Task: estimate the r2SCAN result for Gd-substituted m-phase ZrO$_{2}$ (P21/c) with a Gd cation fraction of 12.5% and a compensating O-vacancy fraction of 3.12% (zero pressure, one Zr$_{28}$Gd$_{4}$O$_{62}$ SQS) (remark: not checked against measurements).
Answer: minimum pseudocubic lattice parameter 5.203 Å, b$_{pc}$ (a$_{pc}$ ≤ b$_{pc}$ ≤ c$_{pc}$) 5.253 Å and longest pseudocubic lattice parameter 5.361 Å

Q: What does r²SCAN+rVV10 give for monoclinic (P21/c) HfO$_{2}$ with Si on 12.5% of cation sites, the dopants filling adjacent cation planes in turn, normal to the polar phase's b axis (unstrained Hf$_{28}$Si$_{4}$O$_{64}$ supercell) (remark: not checked against measurements; the monoclinic phase is strongly distorted)?
A: The minimum pseudocubic lattice parameter is 4.996 Å, the b$_{pc}$ (a$_{pc}$ ≤ b$_{pc}$ ≤ c$_{pc}$) is 5.065 Å and the longest pseudocubic lattice parameter is 5.334 Å.

Q: What does r²SCAN+rVV10 give for t-ZrO$_{2}$:Zn (P42/nmc) with 3.12% Zn on the cation sublattice and 1.56% charge-compensating V_O on the O sublattice (epitaxially strained to the (111) plane of the polar phase at +2% biaxial strain, in its own lowest-energy orientation, single Zr$_{31}$ZnO$_{63}$ SQS) (remark: not checked against measurements; the tetragonal cell is distorted, and is tetragonal only on average)?
A: The minimum pseudocubic lattice parameter is 5.107 Å, the b$_{pc}$ (a$_{pc}$ ≤ b$_{pc}$ ≤ c$_{pc}$) is 5.121 Å and the longest pseudocubic lattice parameter is 5.240 Å.

Task: estimate the r²SCAN+rVV10 result for baddeleyite-type (P21/c) ZrO$_{2}$ with Sn substituting 3.12% of the cations and uncompensated vacancies on 1.56% of the O sites (zero pressure, one Zr$_{31}$SnO$_{63}$ SQS) (remark: not checked against measurements).
Answer: minimum pseudocubic lattice parameter 5.111 Å, b$_{pc}$ (a$_{pc}$ ≤ b$_{pc}$ ≤ c$_{pc}$) 5.242 Å and longest pseudocubic lattice parameter 5.281 Å

Q: What does PBEsol give for monoclinic (P21/c) HfO2 with Ba on 3.12% of the cation sites and compensating vacancies on 1.56% of the O sites (clamped to the polar phase's (001) plane at -3% biaxial strain, in its own lowest orientation, one quasi-random Hf31BaO63 cell) (remark: not checked against measurements)?
A: The minimum pseudocubic lattice parameter is 4.870 Å, the b$_{pc}$ (a$_{pc}$ ≤ b$_{pc}$ ≤ c$_{pc}$) is 5.091 Å and the longest pseudocubic lattice parameter is 5.396 Å.

Q: What does r2SCAN give for Sc,Ta co-doped antipolar orthorhombic Pbca HfO$_{2}$ with 12.5% Sc and 12.5% Ta on the cation sites (zero pressure, one Hf$_{24}$Sc$_{4}$Ta$_{4}$O$_{64}$ SQS) (remark: not checked against measurements)?
A: The minimum pseudocubic lattice parameter is 4.982 Å, the b$_{pc}$ (a$_{pc}$ ≤ b$_{pc}$ ≤ c$_{pc}$) is 5.045 Å and the longest pseudocubic lattice parameter is 5.207 Å.

Task: estimate the r²SCAN+rVV10 result for antipolar o-ZrO$_{2}$ (Pbca) with 3.12% Mg cation substitution compensated by 1.56% vacancies on the O sublattice (epitaxially strained to the (001) plane of the polar phase at +1% biaxial strain, in its own lowest-energy orientation, single Zr$_{31}$MgO$_{63}$ SQS) (remark: not checked against measurements).
Answer: minimum pseudocubic lattice parameter 4.997 Å, b$_{pc}$ (a$_{pc}$ ≤ b$_{pc}$ ≤ c$_{pc}$) 5.109 Å and longest pseudocubic lattice parameter 5.314 Å

Task: estimate the r²SCAN+rVV10 result for monoclinic (P21/c) ZrO2 with Mo on 12.5% of the cation sites and compensating vacancies on 6.25% of the cation sites (stress-free, one quasi-random Zr26Mo4O64 cell) (remark: not checked against measurements).
Answer: minimum pseudocubic lattice parameter 5.089 Å, b$_{pc}$ (a$_{pc}$ ≤ b$_{pc}$ ≤ c$_{pc}$) 5.196 Å and longest pseudocubic lattice parameter 5.323 Å

Task: estimate the LDA result for Lu-substituted m-phase ZrO$_{2}$ (P21/c) with a Lu cation fraction of 6.25% and a compensating O-vacancy fraction of 1.56% (epitaxially strained to the (001) plane of the polar phase at -2% biaxial strain, in its own lowest-energy orientation, single Zr$_{30}$Lu$_{2}$O$_{63}$ SQS) (remark: not checked against measurements).
Answer: minimum pseudocubic lattice parameter 4.926 Å, b$_{pc}$ (a$_{pc}$ ≤ b$_{pc}$ ≤ c$_{pc}$) 5.111 Å and longest pseudocubic lattice parameter 5.335 Å

Task: estimate the PBEsol result for tetragonal (P42/nmc) ZrO2 with Sr on 3.12% of the cation sites and compensating vacancies on 1.56% of the O sites (clamped to the polar phase's (001) plane at -2% biaxial strain, in its own lowest orientation, one quasi-random Zr31SrO63 cell) (remark: not checked against measurements).
Answer: minimum pseudocubic lattice parameter 4.954 Å, b$_{pc}$ (a$_{pc}$ ≤ b$_{pc}$ ≤ c$_{pc}$) 5.161 Å and longest pseudocubic lattice parameter 5.202 Å

Q: What does LDA give for oxygen-deficient m-HfO$_{2}$, S.G. P21/c, 3.12% of the oxygen sublattice vacant without charge compensation (sharing the in-plane lattice of the polar phase's (001) film at -2% biaxial strain, in the orientation where its own energy is lowest, Hf$_{32}$O$_{62}$ computational cell) (remark: not checked against measurements)?
A: The minimum pseudocubic lattice parameter is 4.874 Å, the b$_{pc}$ (a$_{pc}$ ≤ b$_{pc}$ ≤ c$_{pc}$) is 5.079 Å and the longest pseudocubic lattice parameter is 5.280 Å.

Task: estimate the r2SCAN result for monoclinic (P21/c) HfO2 with Al on 12.5% of the cation sites and compensating vacancies on 3.12% of the O sites (clamped to the polar phase's (001) plane at +2% biaxial strain, in its own lowest orientation, one quasi-random Hf28Al4O62 cell) (remark: not checked against measurements).
Answer: minimum pseudocubic lattice parameter 5.054 Å, b$_{pc}$ (a$_{pc}$ ≤ b$_{pc}$ ≤ c$_{pc}$) 5.082 Å and longest pseudocubic lattice parameter 5.383 Å